First-principles data

| formula | functional | remark | result |
|---|---|---|---|
| an adatom of Se on free-standing monolayer 1T-HfSe2 | r2SCAN+rVV10 | depends on the cell's size; not checked against measurements | formation energy in the neutral charge state (μ_Se from bulk Se) 1.04 eV; E_form of the neutral defect, Hf-rich 3.25 eV; E_form of the neutral defect, Se-rich 1.04 eV |
| C_Se defect in a free-standing InSe monolayer | DFT-HSE06 | a lower bound, as the guest's own compounds aren't counted; not checked against measurements | neutral-defect formation energy (indium-rich, C from graphite) 3.83 eV; neutral-defect formation energy (selenium-rich, C from graphite) 5.12 eV |
| Te-substitutional Au in freestanding ML 2H-MoTe2 | r2SCAN+rVV10 | not checked against measurements | formation energy when neutral (from fcc Au and solid Te) 2.49 eV |
| Se-substitutional Si in freestanding ML 2H-MoSe2 | rev-vdW-DF2 | a lower bound, as the guest's own compounds aren't counted; not checked against measurements | neutral-state formation energy, Mo-rich, relative to Si in the cubic diamond structure (Fd-3m) 1.78 eV; neutral-state formation energy, Se-rich, relative to Si in the cubic diamond structure (Fd-3m) 2.70 eV |
| C_S–V_S complex with both defects in the same S plane of free-standing monolayer 2H-WS2 | r2SCAN+rVV10 | not checked against measurements | formation energy when neutral (from graphite and α-S) 6.95 eV |
| free-standing single layer of 1T-PtS2 with one adsorbed oxygen atom | r2SCAN+rVV10 | not checked against measurements | formation energy of the neutral defect relative to gas-phase O2 -0.98 eV |
| H adatom on a freestanding GaTe monolayer | rev-vdW-DF2 | the same atoms are lower as another defect; not checked against measurements | formation energy of the neutral defect relative to gas-phase H2 1.67 eV |
| interstitial W atom inside a free-standing 2H-WSe2 monolayer at +4% biaxial strain | rev-vdW-DF2 | not checked against measurements | formation energy of the neutral defect relative to bulk bcc W 3.30 eV; E_form of the neutral defect, W-rich 3.30 eV; E_form of the neutral defect, Se-rich 4.65 eV |
| C on Sb's site in free-standing monolayer antimonene (buckled honeycomb) | DFT-HSE06 | not checked against measurements | formation energy when neutral (from graphite and solid Sb) 3.66 eV; formation energy when neutral (with Sb from the monolayer itself and the rest from the elements) 3.71 eV |
| Pb on B's site in free-standing monolayer h-BN | r2SCAN+rVV10 | depends on the cell's size; not checked against measurements | formation energy when neutral (from fcc Pb and α-B) 6.83 eV |
| substitutional Pt on the Mo site with an adjacent H adatom in freestanding single-layer 2H-MoS2 | DFT-HSE06 | a hybrid suits the metal reservoir poorly; not checked against measurements | formation energy when neutral (from fcc Pt, H2 gas and bcc Mo) 4.44 eV |
| free-standing single layer of 1T-HfS2 with one adsorbed sulfur atom | r2SCAN+rVV10 | not checked against measurements | neutral formation energy referenced to α-S 0.97 eV; E_form of the neutral defect, Hf-rich 3.57 eV; E_form of the neutral defect, S-rich 0.97 eV |
| substitutional O on the S site in freestanding 1T-SnS2 monolayer | r2SCAN+rVV10 | not checked against measurements | ΔH_f of the neutral defect from O2 gas and α-S -1.51 eV |
| Ni on Se's site in free-standing monolayer 1T-PtSe2 | DFT-HSE06 | depends on the cell's size; a hybrid suits the metal reservoir poorly; a lower bound, as the guest's own compounds aren't counted; not checked against measurements | formation energy of the neutral defect under Pt-rich conditions, with μ_Ni referenced to fcc Ni 1.04 eV; formation energy of the neutral defect under Se-rich conditions, with μ_Ni referenced to fcc Ni 1.81 eV |
| S_Ge point defect in unsupported puckered 2D GeS | r2SCAN+rVV10 | the same atoms are lower as another defect; not checked against measurements | formation energy when neutral (from α-S and diamond-structure Ge) 1.57 eV; E_form of the neutral defect, Ge-rich 1.90 eV; E_form of the neutral defect, S-rich 1.25 eV |
| vacancy of P beside a vacancy of P across the layer in free-standing monolayer phosphorene | rev-vdW-DF2 | depends on the cell's size; not checked against measurements | formation energy when neutral (from black P) 2.10 eV; formation energy when neutral (with P from the monolayer itself) 2.30 eV |
| adatom of O on free-standing monolayer ZrNCl (β) | DFT-HSE06 | the same atoms are lower as another defect; not checked against measurements | formation energy of the neutral defect relative to gas-phase O2 1.53 eV |
| W-doped Janus 2H-MoSSe monolayer, W on the Mo sublattice, free-standing | DFT-HSE06 | not checked against measurements | formation energy in the neutral charge state with bulk bcc W and bcc Mo as references 0.25 eV |
| interstitial W inside the layer in free-standing monolayer 2H-WTe2 | rev-vdW-DF2 | not checked against measurements | formation energy of the neutral defect relative to bulk bcc W 2.46 eV |
| substrate-free 1L 1T-SnSe2 containing an intralayer N interstitial | rev-vdW-DF2 | the same atoms are lower as another defect; not checked against measurements | formation energy of the neutral defect relative to gas-phase N2 2.07 eV |
| an adatom of Al on free-standing monolayer PdSe2 (pentagonal) | r2SCAN+rVV10 | depends on the cell's size; not checked against measurements | E^f[D^0] with fcc Al as the Al reservoir -0.07 eV |
| substitutional F on the Se site in freestanding 1T-ZrSe2 monolayer | DFT-HSE06 | depends on the cell's size; not checked against measurements | neutral defect formation energy referenced to F2 gas and solid Se -2.18 eV |
| O on S's site in free-standing monolayer GaS | r2SCAN+rVV10 | a lower bound, as the guest's own compounds aren't counted; not checked against measurements | formation energy at q = 0 under gallium-rich conditions with O2 gas as the oxygen source -2.86 eV; formation energy at q = 0 under sulfur-rich conditions with O2 gas as the oxygen source -1.39 eV |